Calculated properties

At the r2SCAN molecular dynamics level, the recoil ejection of O from the surface of fluorinated α-Al2O3(0001), with 15.3 bridging F per nm² (kick along the outward normal to the O atom, which has 4 O-Al bonds to the surface and lies 2.07 Å below the highest atom, 1.37 nm² cell at 0 K) (remark: not checked against measurements; it probably has to squeeze past another atom; from the kinematics of one elastic head-on hit from behind, so not a sputtering threshold) shows a minimum He ion energy needed to transfer the threshold recoil energy of 35.4 eV, a minimum Ne ion energy needed to transfer the threshold recoil energy of 22.9 eV, a minimum Ar ion energy needed to transfer the threshold recoil energy of 27.7 eV, a minimum Kr ion energy needed to transfer the threshold recoil energy of 42.0 eV, a minimum Xe ion energy needed to transfer the threshold recoil energy of 58.4 eV and a knock-on threshold (incident electron energy) of 145 keV.
At the r2SCAN molecular dynamics level, the recoil ejection of Se from the surface of MoSe2 in the monolayer limit (kick along the outward normal to the Se atom, which has 3 Se-Mo bonds to the surface and is outermost, 1.51 nm² cell at 0 K) (remark: not checked against measurements; from the kinematics of one elastic head-on hit from behind, so not a sputtering threshold) shows a minimum He ion energy needed to transfer the threshold recoil energy of 33.0 eV, a minimum Ne ion energy needed to transfer the threshold recoil energy of 9.35 eV, a minimum Ar ion energy needed to transfer the threshold recoil energy of 6.79 eV, a minimum Kr ion energy needed to transfer the threshold recoil energy of 6.07 eV, a minimum Xe ion energy needed to transfer the threshold recoil energy of 6.46 eV and a knock-on threshold (incident electron energy) of 185 keV.
At the r2SCAN molecular dynamics level, the recoil ejection of F from the surface of HF-modified H:Si(100)-(2×1) (0.8 added HF/nm², originally one H per dimer atom) (kick along the outward normal to the F atom, which has 1 F-Si bond to the surface and is outermost, 1.18 nm² cell at 0 K) (remark: this method missed its lab check on differences between elements' cohesive energies; from the kinematics of one elastic head-on hit from behind, so not a sputtering threshold) shows a minimum He ion energy needed to transfer the threshold recoil energy of 12.5 eV, a minimum Ne ion energy needed to transfer the threshold recoil energy of 7.22 eV, a minimum Ar ion energy needed to transfer the threshold recoil energy of 8.25 eV, a minimum Kr ion energy needed to transfer the threshold recoil energy of 12.0 eV, a minimum Xe ion energy needed to transfer the threshold recoil energy of 16.3 eV and a knock-on threshold (incident electron energy) of 59.0 keV.
At the r2SCAN molecular dynamics level, the recoil ejection of Al from the surface of bare Al(111) (kick 25° from the outward normal at a random open azimuth to the Al atom, which has 9 Al-Al bonds to the surface and is outermost, 0.83 nm² cell at 0 K) (remark: this method missed its lab check on differences between elements' cohesive energies; from the kinematics of one elastic head-on hit from behind, so not a sputtering threshold) shows a minimum He ion energy needed to transfer the threshold recoil energy of 11.5 eV, a minimum Ne ion energy needed to transfer the threshold recoil energy of 5.26 eV, a minimum Ar ion energy needed to transfer the threshold recoil energy of 5.36 eV, a minimum Kr ion energy needed to transfer the threshold recoil energy of 6.99 eV, a minimum Xe ion energy needed to transfer the threshold recoil energy of 9.11 eV and a knock-on threshold (incident electron energy) of 59.9 keV.